DFT results

* Na2NiSnTe4 [I-4, no. 82]: MACE-MPA-0 (machine-learned potential) formation energy -0.42 eV per atom
* Y2Ni2In [Immm, no. 71]: GGA-PBEsol formation energy -0.50 eV per atom
* CsKRb2Na4Te4 [I4mm, no. 107]: MACE-MPA-0 (machine-learned potential) formation energy -1.02 eV per atom
* Ta3Au2 [I4/mmm, no. 139]: r²SCAN+SOC formation energy -0.19 eV per atom
* Au2SiS3 [Cmc2_1, no. 36]: r²SCAN formation energy -0.39 eV per atom
* AgBSe2 [C2/m]: PET-MAD-S 1.6 (machine-learned potential) formation energy -0.15 eV per atom
* ZrAgAu [I4mm, no. 107]: r²SCAN formation energy -0.36 eV per atom
* TiPdSi [P-6m2, no. 187]: vdW-DF3-opt1 formation energy -0.75 eV per atom
* InAl4PAs4 [Cm, no. 8]: PET-OMAD-S (machine-learned potential) formation energy -0.40 eV per atom
* PbSiC [Imm2, no. 44]: PET-OMat-S (machine-learned potential) formation energy 0.94 eV per atom
* Hf2NbN [Cmmm, no. 65]: r²SCAN+SOC formation energy -0.87 eV per atom
* CaIrMnSi2 [I-4m2, no. 119]: r²SCAN formation energy -0.77 eV per atom
* HfPtNiSi2 [I-4m2, no. 119]: r²SCAN+rVV10 formation energy -0.79 eV per atom
* Mg3PtAl3Ge2 [P-62m]: r²SCAN-L formation energy -0.45 eV per atom
* InGaPAs [Pm, no. 6]: WC (remark: doubtful: it includes the strain energy of another functional's geometry) formation energy -0.25 eV per atom
* TaNi2Cu [Pmmm, no. 47]: RPA@r²SCAN formation energy -0.11 eV per atom